DFT results

Compound & Case & Theory & Remark & Result \\
\hline
reaction Ru(dmbd)(CO)3* + O* → Ru(CH3C(CH)C(CH2)CH3)(CO)3* + OH* on Ru(0001) & dmbd: 2,3-dimethylbutadiene & harmonic transition-state theory on RPBE//rev-vdW-DF2 & - & log10(k_rev/s⁻¹) at 300 °C, per site at unit coverages 0.3 \\
H transfer to the surface (H2O* → OH* + H*) on the Si-terminated (112) slab of tetragonal MoSi2 with a preadsorbed O layer of 12.1 atoms nm⁻² & supercell area of 1.24 nm² & harmonic transition-state theory on rev-vdW-DF2 & this method missed its lab check on clean surfaces' barriers; the surface itself rearranges; the layer rearranges into a higher form than its reference, and a lower one may exist; the layer has a lower arrangement that the search missed; may include a further rebuilding of the surface & log10(k_rev/s⁻¹) at 300 °C, per site at unit coverages -0.7 \\
elementary step Zn(C2H5)F* + * → ZnF* + C2H5* on W(110) & - & harmonic transition-state theory on RPBE//rev-vdW-DF2 & no saddle, as the path falls straight to the products; further bonds break past the saddle & log10(k_rev/s⁻¹) at 300 °C, per site at unit coverages 7.3; log10 of the reactive sticking probability at 300 °C 0.0 \\
the reaction Al(CH3)3* + MoO2I2* → Al(CH3)3I* + MoO2I* on Mo(110) & - & harmonic transition-state theory on rev-vdW-DF2 & this method missed its lab check on barriers; an adsorbate has partly split; a pose with a barely broken bond is lower; a bond is so stretched that an adsorbate may be little more than its pieces; close to its periodic image, so may depend on the cell's size; only an estimate, as no saddle converged & log10(k_rev/s⁻¹) at 300 °C, per site at unit coverages 8.3 \\
reaction of an adsorbed hydrogen atom with TiCl4* to produce surface-bound TiCl3 and HCl species on the Si-terminated C49-TiSi2(021) facet (unit cell with a < c < b) & - & harmonic transition-state theory on r2SCAN+rVV10//rev-vdW-DF2 & the same calculation in rev-vdW-DF2 missed its lab check on barriers; the surface itself rearranges; the path may rise further; only an estimate, as no saddle converged & log10(k_rev/s⁻¹) at 300 °C, per site at unit coverages 9.8 \\
surface step BH2OC(CH3)(CHC(CH3)(O))* → BHOC(CH3)(CHC(CH3)(O))* + H* on the Rh(211) surface & - & harmonic transition-state theory on rev-vdW-DF2 & this method missed its lab check on barriers; a bond is so stretched that an adsorbate may be little more than its pieces & log10(k_rev/s⁻¹) at 300 °C, per site at unit coverages 7.4 \\
splitting of adsorbed cyclo[CH(SiI2)CHCHCHCH] into adsorbed Cp and adsorbed SiI2 on the Ni/Si-terminated (111) facet of NiSi & - & harmonic transition-state theory on optB88-vdW//rev-vdW-DF2 & the same calculation in rev-vdW-DF2 missed its lab check on barriers; the surface itself rearranges; a bond is so stretched that an adsorbate may be little more than its pieces & log10(k_rev/s⁻¹) at 300 °C, per site at unit coverages 5.8 \\
reaction Ru(tmm)(CO)3* → Ru(CO)3* + tmm* on Ru/Si-terminated CsCl-type RuSi(110) & tmm: trimethylenemethane & harmonic transition-state theory on RPBE//rev-vdW-DF2 & the saddle is mainly another motion than the bond's breaking & log10(k_rev/s⁻¹) at 300 °C, per site at unit coverages -14.4; log10 of the reactive sticking probability at 300 °C -27.7 \\
I atom transfer from adsorbed SiI4 to the Si-terminated CoSi2(111) surface, leaving SiI3* & - & harmonic transition-state theory on RPBE//rev-vdW-DF2 & - & log10(k_rev/s⁻¹) at 300 °C, per site at unit coverages -0.1; log10 of the reactive sticking probability at 300 °C -10.6 \\
AlH(CH3)2Br_ad → Al(CH3)2Br_ad + H_ad on Al-terminated γ-TiAl (110) & - & harmonic transition-state theory on optB88-vdW//rev-vdW-DF2 & the same calculation in rev-vdW-DF2 missed its lab check on barriers; the saddle has no imaginary mode on a rigid slab & log10(k_rev/s⁻¹) at 300 °C, per site at unit coverages 7.3 \\
formation of NH* and OH* from NH2* and O* on Ni-terminated δ-Ni2Si(100), axes chosen so that b < a < c & - & harmonic transition-state theory on r2SCAN+rVV10//rev-vdW-DF2 & the same calculation in rev-vdW-DF2 missed its lab check on barriers & log10(k_rev/s⁻¹) at 300 °C, per site at unit coverages 10.9 \\
elementary step WO2F2* + * → WOF2* + O* on tetragonal WSi2(112) with Si termination & - & harmonic transition-state theory on r2SCAN+rVV10//rev-vdW-DF2 & the same calculation in rev-vdW-DF2 missed its lab check on barriers; the surface itself rearranges & log10(k_rev/s⁻¹) at 300 °C, per site at unit coverages 7.1 \\